Simulation summary

[rev-vdW-DF2] α-quartz SiO2(0001) slab with a geminal hydroxyl coverage of 9.7 OH/nm², ordered monolayer of the aminosilane C16H34F3NSi (O-H* + R-SiMe2(NMe2) → O-SiMe2R* + HNMe2, R = 12,12,12-trifluorododecyl), packing density 2.44 molecules/nm², 2 per supercell (remark: this kind of calculation missed its lab check; such tilts were far too large): average angle between the molecular tails and the surface normal = 58.5 degrees
[rev-vdW-DF2] pristine (111) facet of Cu, ordered monolayer of the carboxylic acid C9H18O2 (R-COOH → RCOO* + ½ H2, R = octyl), packing density 5.21 molecules/nm², 2 per supercell (remark: this kind of calculation missed its lab check; such tilts were far too large): average angle between the molecular tails and the surface normal = 24.5 degrees
[rev-vdW-DF2] adsorbate-free monoclinic HfO2(-111) surface, ordered monolayer of the thiol C7H8S (R-SH → RS* + H*, R = benzyl, H* on a surface anion), packing density 4.58 molecules/nm², 2 per supercell (remark: this kind of calculation missed its lab check; such tilts were far too large; protons moved, so the layer isn't quite the equation's product): average angle between the molecular tails and the surface normal = 12.5 degrees
[rev-vdW-DF2] bare (101)-oriented anatase TiO2 substrate, ordered monolayer of the alcohol C18H38O (R-OH → RO* + H*, R = octadecyl, H* on a surface anion), packing density 5.17 molecules/nm², 2 per supercell (remark: this kind of calculation missed its lab check; such tilts were far too large; protons moved, so the layer isn't quite the equation's product): average angle between the molecular tails and the surface normal = 27.5 degrees
[rev-vdW-DF2] bare α-Al2O3(0001), ordered monolayer of the phosphonic acid C4H11O3P (R-PO(OH)2 → RPO3H* + H*, R = butyl, H* on a surface anion), 3.41 molecules per nm², 2 per cell (remark: this kind of calculation missed its lab check; such tilts were far too large; protons moved, so the layer isn't quite the equation's product; includes a rearrangement of the surface): average angle between the molecular tails and the surface normal = 41.5 degrees
[rev-vdW-DF2] bare TiN(100), ordered monolayer of the sulfonic acid C12H26O3S (R-SO3H → RSO3* + ½ H2, R = dodecyl), 3.2 molecules per nm², 2 per cell (remark: this kind of calculation missed its lab check; such tilts were far too large): average angle between the molecular tails and the surface normal = 53.5 degrees